Calculated properties

Task: estimate the r2SCAN+rVV10 on r2SCAN geometries result for an extra Li atom in hydrogenated amorphous silicon carbonitride (SiCN:H) with 39% H (charge +1, Fermi level at mid-gap, mean over cells' lowest sites) (remark: not checked against measurements; the glass is a bond-switching model; the glass settled further in some cells).
Answer: solution energy relative to bulk Li -0.59 eV and E_sol vs. isolated Li atom -2.21 eV

Q: What does HSE06 on r2SCAN geometries give for an In atom inserted into amorphous Si3N4 (charge +2, Fermi level at mid-gap, mean over cells' lowest sites) (remark: not checked against measurements; a learned potential made the glass; the guest binds to a flaw of the glass in some cells; the glass settled further in some cells)?
A: The E_sol vs. isolated In atom is 0.28 eV.

Task: estimate the rev-vdW-DF2 on r2SCAN+rVV10 geometries result for one Kr atom in Si28B24N54C8H10 model of amorphous SiBCN with 8 at.% hydrogen (at one cell's lowest site, centred 2.92 Å from the nearest atom of the undisturbed glass, closest contact Kr to H 2.93 Å) (remark: not checked against measurements; the glass is a bond-switching model).
Answer: solution energy (relative to the free gas, negative if bound) -0.41 eV

Q: What does r2SCAN give for H at a vacancy trap site in cubic aluminium (space group Fm-3m) (H next to 3 Al, including the vacancy's formation, H taken from H2 gas) (remark: not checked against measurements)?
A: The E_sol (no ZPE) is 1.17 eV and the dissolution energy including zero-point vibrational energy is 1.20 eV.

Task: estimate the optB86b-vdW on r2SCAN geometries result for Ru on Al's site in Ti2AlC (space group P63/mmc) (remark: not checked against measurements).
Answer: defect formation energy of dissolved Ru, chemical potentials fixed by bulk Ru and bulk Al 1.39 eV

Task: estimate the RPBE on r2SCAN geometries result for Ti-site Ga in tetragonal titanium trialuminide (space group I4/mmm) (remark: not checked against measurements).
Answer: defect formation energy of dissolved Ga, chemical potentials fixed by bulk Ga and bulk Ti 2.31 eV

Task: estimate the DD-PBE0 on r2SCAN geometries result for an Al atom inserted into amorphous Y2Si2O7 (charge +3, Fermi level at mid-gap, mean over cells' lowest sites) (remark: not checked against measurements; a learned potential made the glass).
Answer: E_sol vs. isolated Al atom -7.77 eV

Task: estimate the r2SCAN result for O bound to the Ni vacancy in orthorhombic dinickel silicide (space group Pnma) (the lowest of the inequivalent Ni sites, O next to 2 Si and 2 Ni, including the vacancy's formation, O taken from O2 gas, removed Ni referred to the pure element) (remark: not checked against measurements).
Answer: E_sol (no ZPE) 0.13 eV and dissolution energy including zero-point vibrational energy 0.16 eV

Q: What does PBEsol on r2SCAN geometries give for an P atom inserted into amorphous TaN (relaxed from the largest voids, mean over sites) (remark: not checked against measurements; a learned potential made the glass; the glass settled further at some sites)?
A: The solution energy relative to bulk P is -0.12 eV.

Task: estimate the RPBE on rescaled r2SCAN geometries result for interstitial Br in Ru (space group P63/mmc) (most stable site, Br next to 4 Ru, Br taken from Br2 gas) (remark: not checked against measurements; the small cell strains the interstitial, raising its energy).
Answer: E_sol (no ZPE) 9.31 eV and E_sol incl. r2SCAN ZPE 9.36 eV

Task: estimate the optB86b-vdW on r2SCAN geometries result for Ti-site Sn in tetragonal dititanium nitride (space group P42/mnm) (rich limits set by the pure elements or spontaneous vacancies, ignoring other compounds) (remark: not checked against measurements).
Answer: Sn impurity formation energy in the Ti-rich limit, referenced to bulk Sn 3.93 eV and Sn impurity formation energy in the N-rich limit, referenced to bulk Sn 1.76 eV

Q: What does DD-PBE0 on r2SCAN geometries give for an La atom inserted into amorphous SiO2 (charge +1, Fermi level at mid-gap, mean over cells' lowest sites) (remark: not checked against measurements; a learned potential made the glass)?
A: The E_sol vs. isolated La atom is -5.66 eV.

Q: What does r2SCAN give for W-site Ni in trigonal tungsten hemicarbide (space group P-31m) (rich limits set by the pure elements or spontaneous vacancies, ignoring other compounds) (remark: not checked against measurements)?
A: The Ni impurity formation energy in the W-rich limit, referenced to bulk Ni is 0.58 eV and the Ni impurity formation energy in the C-rich limit, referenced to bulk Ni is 0.54 eV.

Task: estimate the DD-PBE0 on r2SCAN geometries result for an extra Li atom in densified amorphous SiO2 (charge +1, Fermi level at mid-gap, mean over cells' lowest sites) (remark: not checked against measurements; the glass is a bond-switching model).
Answer: E_sol vs. isolated Li atom -4.01 eV

Q: What does PBEsol on r2SCAN geometries give for an Zn atom inserted into amorphous SiO2 (charge +2, Fermi level at mid-gap, mean over cells' lowest sites) (remark: not checked against measurements; a learned potential made the glass)?
A: The solution energy relative to bulk Zn is 2.94 eV and the E_sol vs. isolated Zn atom is 1.35 eV.

Q: What does RPBE on rescaled r2SCAN geometries give for H trapped at a vacancy of Al in RhAl (space group Pm-3m) (H next to 2 Rh and 1 Al, including the vacancy's formation, H taken from H2 gas, removed Al referred to the pure element) (remark: not checked against measurements)?
A: The E_sol (no ZPE) is 2.37 eV and the E_sol incl. r2SCAN ZPE is 2.40 eV.